Calculated properties

Crystal  Symmetry  Method  Result  expt.
LiLuSi2N4  I-4  r²SCAN  density 5.67 g/cm3; E_compound − E_competing phases 73 meV atom⁻¹; cohesive energy Ec 5.74 eV/atom  -
Rh2Ge3Te3  R-3  r²SCAN  density 7.37 g/cm3; E_compound − E_competing phases -18 meV atom⁻¹; cohesive energy Ec 4.09 eV/atom  -
ZnSc2Te4  Fd-3m  r²SCAN+rVV10  density 5.34 g/cm3; E_compound − E_competing phases 18 meV atom⁻¹; cohesive energy Ec 4.04 eV/atom  -
N4S4O3  Fmm2  r²SCAN+D4  density 2.08 g/cm3; E_compound − E_competing phases 655 meV atom⁻¹  -
LiFeF4  Pnc2  r²SCAN  density 3.61 g/cm3; E_compound − E_competing phases 6 meV atom⁻¹; cohesive energy Ec 4.43 eV/atom  -
K2WO4  C2/m  r²SCAN  density 4.24 g/cm3; E_compound − E_competing phases -105 meV atom⁻¹; cohesive energy Ec 5.38 eV/atom  density 4.208 g/cm³ (monoclinic)
NbRhGe  Pnma  r²SCAN  density 9.66 g/cm3; E_compound − E_competing phases -109 meV atom⁻¹; cohesive energy Ec 5.92 eV/atom; DOS at EF 0.20 per eV per atom  -
Gd2GeCl2  P-3m1  r²SCAN+rVV10  density 5.67 g/cm3; E_compound − E_competing phases -22 meV atom⁻¹; cohesive energy Ec 4.96 eV/atom  -
Hf4Ru7As6  Im-3m  GGA-PBE  density 11.47 g/cm3; cohesive energy Ec 5.96 eV/atom; DOS at EF 0.52 per eV per atom  -
RbLiZrF6  Cmcm  r²SCAN  density 3.55 g/cm3; E_compound − E_competing phases 69 meV atom⁻¹; cohesive energy Ec 5.10 eV/atom  -
Na3WO4Cl  P4/nmm  GGA-PBE  density 3.75 g/cm3; E_compound − E_competing phases -11 meV atom⁻¹; cohesive energy Ec 4.95 eV/atom  -
TlF  P63/mmc  GGA-PBE  density 8.07 g/cm3; E_compound − E_competing phases 69 meV atom⁻¹; cohesive energy Ec 3.25 eV/atom  TlF (Pbcm): density 8.2 g/cm³, cohesive energy 582 kJ/mol (heats of formation)
Cs2AlCrF6  Fm-3m  r²SCAN+U  density 4.70 g/cm3  -
La2PdCuGe6  P4mm  r²SCAN  density 7.35 g/cm3; E_compound − E_competing phases 48 meV atom⁻¹; cohesive energy Ec 4.49 eV/atom; DOS at EF 0.28 per eV per atom  -
Al8C3N4  R-3m  r²SCAN  density 3.10 g/cm3; E_compound − E_competing phases 115 meV atom⁻¹; cohesive energy Ec 5.57 eV/atom; DOS at EF 0.09 per eV per atom  density 3.05 g/cm³
La3Tl  Pm-3m  r²SCAN  density 7.88 g/cm3; E_compound − E_competing phases 3 meV atom⁻¹; cohesive energy Ec 3.79 eV/atom; DOS at EF 1.13 per eV per atom  -
Tl2Mn(H2P2O7)2·2H2O  P-1  r²SCAN+U  density 3.72 g/cm3; E_compound − E_competing phases 0 meV atom⁻¹  -
CaAu2GaAs  I4mm  r²SCAN  density 9.33 g/cm3; E_compound − E_competing phases 115 meV atom⁻¹; cohesive energy Ec 3.51 eV/atom; DOS at EF 0.27 per eV per atom  -
CsTlTa2S6  P3m1  r²SCAN  density 5.48 g/cm3; E_compound − E_competing phases 51 meV atom⁻¹; cohesive energy Ec 4.76 eV/atom  -
Heusler Ru2VGa  -  GGA-PBE  density 9.84 g/cm3; E_compound − E_competing phases -191 meV atom⁻¹; cohesive energy Ec 5.83 eV/atom; DOS at EF 0.19 per eV per atom  -
Ag2BiSbSe4  R-3m  r²SCAN+rVV10  density 7.49 g/cm3; cohesive energy Ec 3.09 eV/atom  -
Zr2V3Si4  P21/c  r²SCAN  density 5.56 g/cm3; E_compound − E_competing phases -60 meV atom⁻¹; cohesive energy Ec 5.73 eV/atom; DOS at EF 0.47 per eV per atom  -
K4ZnP2  R-3m  r²SCAN+rVV10  density 2.01 g/cm3; E_compound − E_competing phases -60 meV atom⁻¹; cohesive energy Ec 2.30 eV/atom  -
Hf2WRe3  P63/mmc  r²SCAN  density 17.47 g/cm3; cohesive energy Ec 7.60 eV/atom; DOS at EF 0.803 per eV per atom  -
beta1-K2ThF6  -  r²SCAN+rVV10  density 5.06 g/cm3; E_compound − E_competing phases -34 meV atom⁻¹; cohesive energy Ec 5.43 eV/atom  density 4.91 g/cm³ (hexagonal)
Mg3Rh  P-1  GGA-PBEsol  density 4.10 g/cm3; DOS at EF 0.46 per eV per atom  -
URhB4  Pbam  r²SCAN  density 10.31 g/cm3; E_compound − E_competing phases 15 meV atom⁻¹; cohesive energy Ec 6.49 eV/atom; DOS at EF 0.39 per eV per atom  -
CaC2-type BaO2  -  r²SCAN  density 5.65 g/cm3; cohesive energy Ec 4.66 eV/atom  density 5.43 g/cm³ (tetragonal)
KCu2NbSe4  Ama2  GGA-PBE  density 4.40 g/cm3; E_compound − E_competing phases 0 meV atom⁻¹; cohesive energy Ec 3.92 eV/atom  -
Sc4Ir7Ge6  Im-3m  GGA-PBE  density 11.82 g/cm3; cohesive energy Ec 6.15 eV/atom; DOS at EF 0.42 per eV per atom  -
CaNi2C  P6422  r²SCAN  density 5.57 g/cm3; E_compound − E_competing phases 74 meV atom⁻¹; cohesive energy Ec 4.87 eV/atom; DOS at EF 0.24 per eV per atom  -
KBePO4  P63  GGA-PBE  density 2.66 g/cm3; E_compound − E_competing phases 13 meV atom⁻¹; cohesive energy Ec 5.40 eV/atom  -